1. monoclinic HfO2, As-on-O substitution, oxygen site having 3 hafnium neighbours, mean distance 2.08 Å, excess of spin-up over spin-down worth 0 μB at charge +3 and 1 μB at charge +2, charge +3 relaxed to a metastable form: HSE06 (remark: it has rearranged away from the named sites; one charge is never the lowest (negative U); such energies were too low in their lab check) vertical PL energy, conduction band electron captured by the defect at q = +3 1.30 eV, vertical photoionization energy for electron emission from charge state +2 4.54 eV